Calculated properties

With TM, we obtain for CaAg2SiSe3S (P1) (remark: doubtful: it relaxed to a cell whose proportions differ from the given one's by over 8%) an energy of mixing ΔE_mix (reference states: CaAg₂SiSe₄ and CaAg₂SiS₄, both in space group I222) of 0.868 meV atom⁻¹.